Simulation summary

Crystal & Space group & Theory & Result \\
\hline
monoclinic barium calcium bismuth selenide (Ba3CaBi6Se13) & P21/m & r2SCAN+rVV10 & band centre from the valence band top (filled shells, Se 4p) -2.08 eV \\
cubic cesium calcium tin chloride (Cs4CaSn3Cl12) & Im-3m & r2SCAN+rVV10 & band centre from the valence band top (filled shells, Cl 3p) -3.72 eV \\
Cs2LiNp3S8 & P1 & r2SCAN+rVV10 & band centre from the valence band top (filled shells, S 3p) -2.01 eV \\
monoclinic cesium lithium plutonium telluride (Cs2Li2PuTe4) & C2/m & r2SCAN+rVV10 & band centre from the valence band top (filled shells, Te 5s) -9.79 eV; electrons per atom (filled shells, Te 5p) 4.8; band centre from the valence band top (filled shells, Te 5p) -1.21 eV \\
tetragonal potassium thallium bromide (KTlBr2) & P4/mmm & r2SCAN+rVV10 & band centre from the valence band top (filled shells, Br 4p) -2.16 eV \\
monoclinic lithium barium gallium arsenide (LiBaGaAs2) & C2/m & DFT-r2SCAN & band centre from the valence band top (filled shells, As 4s) -10.31 eV; electrons per atom (filled shells, As 4p) 4.3; band centre from the valence band top (filled shells, As 4p) -2.15 eV \\
Rb2GaTiBr6 & P21/c & r2SCAN+U+rVV10 & band centre from the valence band top (filled shells, Ti 3d) -1.98 eV; electrons per atom (filled shells, Br 4p) 5.5; band centre from the valence band top (filled shells, Br 4p) -2.32 eV \\
orthorhombic barium actinium sulfide (Ba2Ac2S5) & Cmce & r2SCAN+rVV10 & band centre from the valence band top (filled shells, S 3p) -1.44 eV \\
monoclinic potassium magnesium plutonium selenide (K2MgPuSe4) & P2/m & r2SCAN+rVV10 & band centre from the valence band top (filled shells, Se 4p) -1.56 eV \\
monoclinic K2TeI4Cl2 & C2/m & r2SCAN+rVV10 & band centre from the valence band top (filled shells, I 5p) -1.37 eV; electrons per atom (filled shells, Cl 3p) 5.5; band centre from the valence band top (filled shells, Cl 3p) -2.43 eV \\
Cs2AmBr6 & P-3m1 & r2SCAN+rVV10 & band centre from the valence band top (filled shells, Br 4p) -1.62 eV \\
orthorhombic barium cerium selenide (Ba3CeSe7) & Imm2 & r2SCAN+rVV10 & band centre from the valence band top (filled shells, Se 4p) -1.69 eV \\